{"compound": "rhombohedral NbCrO3", "space_group": "R-3c", "method": "r2SCAN meta-GGA", "total magnetic moment per atom [μB per atom]": 1.00}
{"compound": "La2FeGaC", "space_group": "P4/mmm", "system": "on the lattice of Sc2FeGaC", "method": "vdW-DF2", "total magnetic moment per atom [μB per atom]": 0.02}
{"compound": "TaCoNiGa", "space_group": "F-43m", "system": "on the lattice of TaCoNiAl", "method": "r2SCAN meta-GGA", "total magnetic moment per atom [μB per atom]": 0.37}
{"compound": "trigonal Cu4Co3Ta3", "space_group": "P3m1", "method": "DFT (PBEsol)", "total magnetic moment per atom [μB per atom]": 0.46}